DFT results

- tetragonal Cd5S2Se2Te [I-4m2], uniaxially strained by -3% along [001]: PET-OMat-S (machine-learned potential) E(ε) − E(0) 1.975 meV per atom, σ_uniaxial (tensile > 0) -0.677 GPa
- tetragonal AsIn2N [P-4m2], biaxial ε_∥ = -2%, (001) plane: r2SCAN+rVV10 E(ε) − E(0) 5.448 meV per atom, mean biaxial stress (tension positive) -1.907 GPa
- tetragonal CaF4Mg [P4/mmm], under biaxial strain of +2% in the (100) plane, other dimensions fixed: DFT (PBE) E(ε) − E(0) 4.859 meV per atom, mean biaxial stress (tension positive) 3.762 GPa
- orthorhombic CoMnPd3Pt3 [Pmm2], [010]–[100] shear strain: +4.5%: MACE-MPA-0 (machine-learned potential) E(ε) − E(0) 10.02 meV per atom, stress in shear 4.758 GPa
- hexagonal Al2N3Sc [P6_3mc], [1-100]–[11-20] shear strain: +1.12%: DFT (PBEsol) E(ε) − E(0) 0.406 meV per atom, stress in shear 1.001 GPa
- Cu2ZnSnS4 [I-42m], +2.4% biaxial strain in the (100) plane: MACE-MPA-0 (machine-learned potential) E(ε) − E(0) 4.358 meV per atom, mean biaxial stress (tension positive) 1.413 GPa
- In4SbAs3 [P-43m], +3% biaxial strain in the (001) plane, other dimensions held: DFT (PBEsol) E(ε) − E(0) 16.15 meV per atom, mean biaxial stress (tension positive) 3.025 GPa
- monoclinic GeO4Si [P2_1], biaxial ε_∥ = +0.75%, (001) plane: PET-MAD-S 1.6 (machine-learned potential) E(ε) − E(0) 0.270 meV per atom, mean biaxial stress (tension positive) 0.383 GPa
- orthorhombic Br2Cd3Cl2F2 [Fmmm], uniaxially strained by +1% along [010]: DFT (PBEsol) E(ε) − E(0) 0.343 meV per atom, σ_uniaxial (tensile > 0) 0.386 GPa
- Hf2Au [I4/mmm], -0.75% biaxial strain in the (001) plane: PET-MAD-S 1.6 (machine-learned potential) E(ε) − E(0) 0.565 meV per atom, mean biaxial stress (tension positive) -0.624 GPa
- orthorhombic cobalt digermanide (CoGe2) [Cmce], biaxial ε_∥ = +1%, (001) plane: PET-MAD-S 1.6 (machine-learned potential) E(ε) − E(0) 1.959 meV per atom, mean biaxial stress (tension positive) 2.247 GPa
- cubic BaZrO3 [Pm-3m], +1.6% biaxial strain in the (110) plane: rigid-ion Morse (force field) E(ε) − E(0) 7.722 meV per atom, mean biaxial stress (tension positive) 5.094 GPa
- tetragonal Ge3Si [P-4m2], biaxial ε_∥ = +1.2%, (001) plane: DFT (PBEsol) E(ε) − E(0) 2.709 meV per atom, mean biaxial stress (tension positive) 1.608 GPa
- orthorhombic GeSi [Pmma], biaxial ε_∥ = +1.2%, (100) plane: DFT (PBE) E(ε) − E(0) 3.386 meV per atom, mean biaxial stress (tension positive) 2.023 GPa
- SSeSn, 2D form, ε_biax = +4.8% in plane: PBE+D3(BJ) E(ε) − E(0) 42.93 meV per atom, mean in-plane 2D stress (positive = tensile) 3.210 N/m
- aluminum arsenide (AlAs), biaxial ε_∥ = -1%, (111) plane: PET-MAD-S 1.6 (machine-learned potential) E(ε) − E(0) 2.166 meV per atom, mean biaxial stress (tension positive) -1.568 GPa